DFT results

Formula, Space group, System, Functional, Result, measured
Sc2BiSb, P4/mmm, -, PBEsol, mean atomic volume 25 Å³/atom, -
HfNbC2, P-3m1, -, MACE-MPA-0 (machine-learned potential), modulus of rigidity (Hill average) 110.7 GPa; aggregate Young's modulus Y (VRH) 288.0 GPa; elastic constant C11 373.4 GPa; elastic constant C12 149.3 GPa; elastic constant C13 160.7 GPa; elastic constant C33 499.5 GPa, -
ZnAl2Se4, I-4, -, PBEsol, elastic constant C33 65.08 GPa; elastic constant C44 36.30 GPa; Poisson's ratio (Hill) 0.249; v_L (polycrystal) 4.190 km/s; v_t (polycrystal) 2.421 km/s; Debye temperature Θ_D from the average sound velocity 279.1 K, -
In2GaN3, P-3m1, -, HSE06@PBE, calculated E_g (direct) 1.571 eV, -
B2PSb, R3m, "(0001) biaxial strain, ε = +3%", rev-vdW-DF2, E_strain 23.97 meV per atom; mean biaxial stress (tension positive) 7.965 GPa, -
InGaNAs, R3m, -, PBEsol, density of states N(E) averaged over approximately E_F ± 0.2 eV 0.302 states/eV per atom, -
cubic diamond (C), -, "(001) biaxial strain, ε = -0.8%", PBE0, calculated E_gap 6.0 eV, "unstrained C (diamond, Fd-3m): band gap = 5.45 eV (298 K)"
CaC2-I, -, -, GW (G0W0 from PBE), calculated E_g (direct) 4.319 eV, -